Simulation summary

Formula	Space group	Functional	Volume [Å³/atom]
scandium rhodium phosphide ScRh6P4	P-6, No. 174	r2SCAN meta-GGA	14.0
Na3AuN4	P-3m1	r2SCAN meta-GGA	15.0